Computed values

uranium antimonide (USb) (space group Pm-3m, no. 221); DFT-r2SCAN; net magnetization: 1.5 μB per atom
Fe5Co3Pt2 (space group P4/mmm), (110) surface, 7.7 Å film; HISS; work function φ: 4.7 eV
Mo2WNb (space group F-43m, no. 216), (110) surface, t_film = 6.7 Å; DFT-r2SCAN; D(E) averaged from about 0.2 eV below to about 0.2 eV above EF: 1.037 states/eV per atom
ordered TaMoS2.5Se1.5 (space group P3m1, no. 156), Nb_Ta (next to 3 S and 3 Se), 1 of 6 replaced; MS1; D(E) averaged from about 0.4 eV below to about 0.4 eV above EF: 0.361 states/eV per atom
Ni3Si (space group Pm-3m); DFT-PBEsol; D(E) averaged from about 0.4 eV below to about 0.4 eV above EF: 0.625 states/eV per atom
InZnAg2 (space group I4/mmm, no. 139), (100) surface, t_film = 8.3 Å; DFT (LDA) (remark: doubtful: it includes the strain energy of another functional's geometry); surface energy: 1.0 J m-2
BiSb3Se4Te2 (space group Cm, no. 8), free-standing 2D crystal, 3 ML; HSE03 (remark: doubtful); E_vac − E_CBM: 4.6 eV
SnZnAg2STe3 (space group Cm, no. 8), Bi_Te (site 2 of 2), 1 of 12 replaced; DFT-HSE06; calculated highest occupied to lowest unoccupied eigenvalue gap: 0.000 eV
Pb2Sc6S (space group P-3m1, no. 164); DFT-HSE06; D(E) averaged from about 0.4 eV below to about 0.4 eV above EF: 0.733 states/eV per atom
Ni5Cu (space group P4/mmm); DFT-PBEsol; net magnetization: 0.5 μB per atom
Al3Ir2Ca2 (space group C2/m, no. 12); N12; D(E) averaged from about 0.2 eV below to about 0.2 eV above EF: 0.474 states/eV per atom
TaHf2TiSe8 (space group P2/m, no. 10); DFT (LDA); D(E) averaged from about 0.4 eV below to about 0.4 eV above EF: 0.379 states/eV per atom
ordered Zr1.5Ti1.5V2Si3 (space group Amm2, no. 38), neutral native vanadium interstitial, 32-atom simulation cell, with respect to the elemental phases; OFR2 (remark: doubtful: it includes the strain energy of another functional's geometry); E_form: 2.3 eV
MgAg12Sn3 (space group P4/mmm), neutral Ag vacancy (site 1 of 5), 32-atom cell, from the pure elements; DFT-PBEsol; E_form: 1.2 eV
TaPd5Zn4 (space group P4/mmm); PET-MAD-S 1.6 (machine-learned potential); elastic stiffness c44: 88.11 GPa; Voigt-Reuss-Hill Poisson ratio ν_VRH: 0.350; speed of sound (longitudinal, polycrystalline): 4.278 km/s; vt (polycrystal): 2.056 km/s; θD^el: 282.9 K
Fr2KRuF6 (space group Fm-3m); HISS; highest spin moment of any atom: 0.753 μB